bare, unpassivated NiSi(010) (space group No. 62, Pnma setting, b shortest), surface Si atom (bonded to 4 Ni and Si, and to F of the adsorbate; 0.1 Å above the adsorbate-free surface's top heavy atom) beside adsorbed atomic F, coverage 0.89 × 10¹⁴ cm⁻²
functional: r2SCAN+rVV10
remark: the thin slab distorts; the surface is metastable, as it has a lower form
shortest bond length Si-Ni: 2.26 Å
longest bond length Si-Ni: 2.44 Å
bond length Si-Si: 2.48 Å
bond length Si-F (to the adsorbate): 1.61 Å